Calculated properties

Formula  Case  Theory  Remark  Result
glassy InGaZnO4  O atom (neighbours Ga at 1.93 Å (which has 4 O), Zn at 1.98 Å (5 O), Zn at 2.14 Å (4 O), In at 2.15 Å (6 O)), defect-free, quenched sample 3, 1 eV broadening, energy scale calibrated to ZnO's measured peak  LAK with a full core hole on r2SCAN geometries  not checked against measurements; a learned potential made the glass  O K-edge absorption cross section at the 1st of 3 peaks 1.62 Mb; oxygen K-edge photoabsorption cross section at peak 2 of 3 0.66 Mb; σ_abs at the 3rd of 3 O K-edge peaks 0.42 Mb
a-InGaZnO (In:Ga:Zn = 4:2:3)  O atom (neighbours Ga at 1.85 Å (which has 4 O), Zn at 1.91 Å (4 O), In at 2.14 Å (5 O)), defect-free, quenched sample 3, 1 eV broadening, energy scale calibrated to ZnO's measured peak  r2SCAN with a full core hole  not checked against measurements; a learned potential made the glass  O K-edge absorption cross section at the 1st of 3 peaks 0.97 Mb; oxygen K-edge photoabsorption cross section at peak 2 of 3 0.79 Mb; σ_abs at the 3rd of 3 O K-edge peaks 0.61 Mb
amorphous In-Ga mixed oxide with a molar In-to-Ga ratio of 3:1  O atom (neighbours Ga at 1.78 Å (which has 4 O), In at 2.06 Å (6 O), In at 2.08 Å (5 O)), defect-free, quenched sample 4, 1 eV broadening, energy scale calibrated to ZnO's measured peak  r2SCAN with half a core hole  not checked against measurements; a learned potential made the glass  O K-edge absorption cross section at the 1st of 3 peaks 1.02 Mb; oxygen K-edge photoabsorption cross section at peak 2 of 3 0.81 Mb; σ_abs at the 3rd of 3 O K-edge peaks 0.59 Mb
a-InGaZnO (In:Ga:Zn = 5:1:6)  O atom (neighbours Zn at 1.96 Å (which has 4 O), Ga at 1.99 Å (3 O), Zn at 2.00 Å (4 O), Zn at 2.09 Å (4 O); 3.05 Å from the defect) at an O vacancy (charge 0; the missing O was bonded to 1 In, 1 Ga and 1 Zn; nearest metals Ga at 1.5 Å, Zn at 1.7 Å, In at 2.4 Å, Zn at 3.2 Å and In at 3.7 Å), 1 eV broadening, energy scale calibrated to ZnO's measured peak  LAK with a full core hole on r2SCAN geometries  not checked against measurements; a learned potential made the glass  O K-edge XAS cross section at the maximum of the sole peak 1.19 Mb
a-InGaZnO (In:Ga:Zn = 1:1:4)  O atom (of a hydroxyl; neighbours Zn at 1.96 Å (which has 4 O), Zn at 2.01 Å (4 O), In at 2.36 Å (5 O); H at 0.980 Å; 0.98 Å from the defect) at interstitial H (charge +1; as a hydroxyl; nearest metals Zn at 2.3 Å, Zn at 2.4 Å, Zn at 2.5 Å, Zn at 2.6 Å and In at 2.7 Å), 1 eV broadening, energy scale calibrated to ZnO's measured peak  r2SCAN with a full core hole  not checked against measurements; a learned potential made the glass  O K-edge absorption cross section at the 1st of 2 peaks 1.36 Mb; oxygen K-edge photoabsorption cross section at peak 2 of 2 0.44 Mb
a-InGaZnO (In:Ga:Zn = 5:1:3)  O atom (neighbours Ga at 1.90 Å (which has 5 O), Zn at 2.00 Å (4 O), In at 2.22 Å (5 O), In at 2.30 Å (5 O)), defect-free, quenched sample 3, 1 eV broadening, energy scale calibrated to ZnO's measured peak  r2SCAN with half a core hole  not checked against measurements; a learned potential made the glass  O K-edge absorption cross section at the 1st of 2 peaks 1.21 Mb; oxygen K-edge photoabsorption cross section at peak 2 of 2 1.06 Mb
glassy Ga2O3  O atom (neighbours Ga at 1.83 Å (which has 4 O), Ga at 1.91 Å (5 O), Ga at 1.93 Å (6 O)), defect-free, quenched sample 2, 1 eV broadening, energy scale calibrated to ZnO's measured peak  r2SCAN with a full core hole  not checked against measurements; a learned potential made the glass  O K-edge absorption cross section at the 1st of 3 peaks 1.33 Mb; oxygen K-edge photoabsorption cross section at peak 2 of 3 0.78 Mb; σ_abs at the 3rd of 3 O K-edge peaks 0.63 Mb
amorphous In-Ga-Zn oxide (In:Ga:Zn = 2:1:2)  O atom (neighbours Ga at 1.97 Å (which has 3 O), Zn at 2.01 Å (4 O), In at 2.15 Å (4 O), In at 2.32 Å (6 O); 2.5 Å from the defect) at an O vacancy (charge 0; the missing O was bonded to 1 In, 1 Ga and 1 Zn; nearest metals Ga at 1.5 Å, Zn at 1.6 Å, In at 2.2 Å, Zn at 3.3 Å and Zn at 3.4 Å), 1 eV broadening, energy scale calibrated to ZnO's measured peak  LAK with a full core hole on r2SCAN geometries  not checked against measurements; a learned potential made the glass  O K-edge absorption cross section at the 1st of 3 peaks 0.36 Mb; oxygen K-edge photoabsorption cross section at peak 2 of 3 1.01 Mb; σ_abs at the 3rd of 3 O K-edge peaks 0.90 Mb